{"formula": "gas-phase dissociative electron attachment e⁻ + SeH(OEt) → Se(OEt) + H⁻", "xc": "PBE0-D3(BJ)//ωB97X-D3(BJ)", "remark": "not checked against measurements", "thermochemical threshold energy at 0 K [eV]": 2.29}
{"formula": "gaseous AlMe2(nBu)", "case": "name: butyldimethylaluminium", "xc": "binary-encounter-Bethe (BEB) theory on Hartree-Fock orbitals with an ωB97M-V threshold", "remark": "not checked against measurements", "total electron-impact ionization cross section at 70 eV [Å²]": 19.8, "total electron-impact ionization cross section at 100 eV [Å²]": 19.1, "total electron-impact ionization cross section at 200 eV [Å²]": 14.9, "total electron-impact ionization cross section at 500 eV [Å²]": 8.57, "total electron-impact ionization cross section at 1000 eV [Å²]": 5.16}
{"formula": "monoclinic HfO2", "sg": "P21/c", "case": "Ti on Hf's site, in its lowest form at each charge", "xc": "DFT-r2SCAN", "remark": "the supercell may bias an open shell's anisotropy; not checked against measurements", "slope of the formation energy with tensile biaxial strain in the (001) plane (charge -1, Fermi level at the valence band top) [meV/%]": 15, "slope of the formation energy with tensile strain under uniaxial stress along [100] (charge -1, Fermi level at the valence band top) [meV/%]": -36}
{"formula": "a-InGaZnO4 obtained at a quenching rate of 270 K ps⁻¹", "case": "In atom (bonded to 5 O at 2.07 to 2.20 Å), defect-free, quenched sample 6", "xc": "DFT-r2SCAN", "remark": "such values missed their lab check, which had only other elements; a learned potential made the glass", "quadrupole coupling C_Q of ¹¹⁵In [MHz]": 354, "field-gradient asymmetry η": 0.13}
{"formula": "the reaction CuO(dmap)* → CuO* + dmap* on Cu(111)", "case": "dmap: 1-dimethylamino-2-propoxide", "xc": "harmonic transition-state theory on optB88-vdW//rev-vdW-DF2", "remark": "the same calculation in rev-vdW-DF2 missed its lab check on barriers", "log10 of the forward rate constant in s⁻¹ (200 °C)": 4.1, "log10 of the forward rate constant in s⁻¹ (300 °C)": 5.7, "log10 of the forward rate constant in s⁻¹ (400 °C)": 6.8, "log10 of the backward rate constant in s⁻¹ (300 °C, per site at unit coverages)": 10.6}
{"formula": "anion dissociation (RuOBr3⁻ → RuBr3⁻ + O, gas phase)", "xc": "ωB97M-V//ωB97X-D3(BJ)", "remark": "not checked against measurements; unsure, as CCSD(T) disagrees", "dissociation energy at 0 K [eV]": 4.10}
{"formula": "amorphous In-Ga-Zn-O (In:Ga:Zn = 1:1:2)", "case": "In atom (bonded to 6 O; 3.99 Å from the defect) at interstitial H (charge -1; as H on metal; nearest metals Ga at 1.6 Å, Zn at 1.9 Å, Zn at 2.3 Å, In at 3.0 Å and Zn at 3.2 Å)", "xc": "DFT-r2SCAN", "remark": "not checked against measurements; a learned potential made the glass; usually not the lowest form at this charge; includes a lasting rearrangement of the glass; without the cell's charged background, about 0.2 eV higher per unit of positive charge; with the core hole its sign may differ", "initial-state In 1s binding-energy shift (relative to its element's mean in the defect-free film) [eV]": -0.01, "initial-state In 1s binding-energy shift (relative to the same atom without the defect) [eV]": 0.15}
{"formula": "amorphous InZnO_x (In/Zn = 1/3)", "case": "O atom (bonded to 1 In and 3 Zn at 1.99 to 2.17 Å), defect-free, quenched sample 3", "xc": "DFT-r2SCAN", "remark": "such values missed their lab check; a learned potential made the glass", "quadrupole coupling C_Q of ¹⁷O [MHz]": -2.52, "field-gradient asymmetry η": 0.19}
{"formula": "HCl* → Cl* + H* on Si-terminated Mo5Si3(110)", "xc": "harmonic transition-state theory on optB88-vdW//rev-vdW-DF2", "remark": "the same calculation in rev-vdW-DF2 missed its lab check on barriers", "log10 of the forward rate constant in s⁻¹ (200 °C)": 11.3, "log10 of the forward rate constant in s⁻¹ (300 °C)": 11.4, "log10 of the forward rate constant in s⁻¹ (400 °C)": 11.5, "log10 of the backward rate constant in s⁻¹ (300 °C, per site at unit coverages)": -3.5, "log10 of the reaction probability per collision from the gas (300 °C)": -0.5}
{"formula": "polar orthorhombic ZrO2 (space group 29) with cation-site Gd at 6.25% and compensating O vacancies on 1.56% of the O sublattice", "case": "(001) film at -2% biaxial strain, one quasi-random Zr30Gd2O63 cell, single domain, axis 1 the long one and 3 along the polarization as counted from fluorite", "xc": "DFT-r2SCAN", "remark": "not checked against measurements", "elastic constant C44 [GPa]": 72, "elastic constant C55 [GPa]": 80, "elastic constant C66 [GPa]": 122}
{"formula": "isolated neutral He–S atom pair", "case": "lowest electronic state found, head-on collision, by centre-of-mass energy", "xc": "scalar-relativistic Hartree-Fock", "remark": "not checked against measurements", "distance of closest approach (at 1000 eV) [Å]": 0.1764, "distance of closest approach (at 3000 eV) [Å]": 0.0893}
{"formula": "charge-compensated La-doped tetragonal ZrO2 (P42/nmc) with La on 12.5% of cation sites and vacancies on 3.12% of O sites", "case": "clamped to the polar phase's (111) plane at +2% biaxial strain, in its own lowest orientation, one quasi-random Zr28La4O62 cell", "xc": "r²SCAN+rVV10", "remark": "the tetragonal cell is distorted, and is tetragonal only on average", "mean Bader charge of La [e]": 2.15, "mean Bader charge of Zr [e]": 2.68, "mean Bader charge of O [e]": -1.35}